{"compound": "clean (111) surface of iridium", "system": "surface Ir atom (bonded to 9 Ir, and to Cl of the adsorbate; 0.1 Å above the adsorbate-free surface's top heavy atom; one of 2 alike) beside intact adsorbed NbCl5, adsorbed at an areal density of 0.98/nm²", "method": "PBEsol ΔSCF on r2SCAN+rVV10 geometries", "remark": "its lab check passed, but had no case like this", "Ir 4f7/2 BE (vs. E_F, one-point calibration to experiment) [eV]": 60.64, "ΔBE(Ir 4f7/2) vs. the substrate peak [eV]": -0.17}